Task: estimate the PBEsol result for LiScF4 in R-3m, rhombohedral (remark: doubtful).
Answer: directionally averaged hole effective mass (harmonic mean) 2.431 m0

Q: What does rSCAN give for defect chalcopyrite CdGa2Se4 in I-4, tetragonal ((001) biaxial strain, ε = -3%)?
A: The directionally averaged hole effective mass (harmonic mean) is 0.331 m0.

Q: What does MS2 give for ZrTiO4 in P2_12_12, orthorhombic?
A: The directionally averaged hole effective mass (harmonic mean) is 1.612 m0.

Q: What does GLLB-SC give for Ruddlesden-Popper Sr2ZrO4 in I4/mmm, tetragonal (-2.4% uniaxial deformation along [001], cell otherwise fixed) (remark: doubtful)?
A: The directionally averaged hole effective mass (harmonic mean) is 1.706 m0.